Simulation summary

- Cs2H2S in No. 139: DFT-HSE06 density ρ 3.609 g/cc, average nearest-neighbor distance ⟨d_NN⟩ 2.354 Å, lattice parameter a 5.888 Å, c 7.959 Å, mean distance d_avg of the 18 nearest atoms from the Cs site 3.742 Å